Calculated properties

crystal, case, functional, Si–O separation averaged over 2 neighbouring O atoms around the defect's other Si atom [Å], average distance between one of the two defect Si atoms and 2 neighboring O atoms [Å], total magnetic moment (spin contribution) [Bohr magnetons]
theta-Al2O3, "silicon–silicon defect pair (SiAl–SiAl), Cs-symmetric defect, net charge 0", r²SCAN, 1.750, 1.751, 0